1. gallium zinc oxide (amorphous, 5 Ga per 1 Zn), Ga atom (bonded to 4 O; 3.33 Å from the defect) at an O vacancy (charge +2; the missing O was bonded to 3 Ga; nearest metals Ga at 2.0 Å, Ga at 2.1 Å, Ga at 2.7 Å, Ga at 2.9 Å and Ga at 3.3 Å): r²SCAN (remark: not checked against measurements; a learned potential made the glass; includes a lasting rearrangement of the glass; without the cell's charged background, about 0.2 eV higher per unit of positive charge; with the core hole its sign may differ) initial-state gallium 1s core-electron binding energy minus its mean value in the film without defects 0.47 eV, initial-state contribution to the Ga 1s binding energy shift, referenced to the same atom with no defect present 0.08 eV
2. gallium zinc oxide (amorphous, 2 Ga per 1 Zn), Ga atom (bonded to 4 O; 3.65 Å from the defect) at an O vacancy (charge +2; the missing O was bonded to 2 Ga and 2 Zn; nearest metals Ga at 2.1 Å, Ga at 2.3 Å, Zn at 2.4 Å, Zn at 2.7 Å and Ga at 3.6 Å): r²SCAN (remark: not checked against measurements; a learned potential made the glass; without the cell's charged background, about 0.2 eV higher per unit of positive charge; with the core hole its sign may differ) initial-state gallium 1s core-electron binding energy minus its mean value in the film without defects 0.04 eV, initial-state contribution to the Ga 1s binding energy shift, referenced to the same atom with no defect present 0.19 eV
3. amorphous In-Ga oxide (In:Ga = 1:5), Ga atom (bonded to 4 O; 2.74 Å from the defect) at an O vacancy (charge +2; the missing O was bonded to 2 Ga; nearest metals Ga at 2.7 Å, Ga at 2.7 Å, Ga at 2.9 Å, Ga at 2.9 Å and Ga at 3.4 Å): r²SCAN (remark: not checked against measurements; a learned potential made the glass; includes a lasting rearrangement of the glass; without the cell's charged background, about 0.2 eV higher per unit of positive charge; with the core hole its sign may differ) initial-state gallium 1s core-electron binding energy minus its mean value in the film without defects -0.19 eV, initial-state contribution to the Ga 1s binding energy shift, referenced to the same atom with no defect present -0.22 eV
4. amorphous In-Ga-Zn oxide (In:Ga:Zn = 3:2:1), Ga atom (bonded to 5 O; 3.76 Å from the defect) at interstitial H (charge -1; as a hydroxyl; nearest metals Zn at 2.4 Å, Zn at 2.6 Å, Ga at 2.7 Å, In at 2.7 Å and In at 3.0 Å): r²SCAN (remark: not checked against measurements; a learned potential made the glass; metals trap two of the electrons, and in HSE06 such forms are almost never as stable as charge +1; includes a lasting rearrangement of the glass; without the cell's charged background, about 0.2 eV higher per unit of positive charge; with the core hole its sign may differ) initial-state gallium 1s core-electron binding energy minus its mean value in the film without defects 0.14 eV, initial-state contribution to the Ga 1s binding energy shift, referenced to the same atom with no defect present -0.06 eV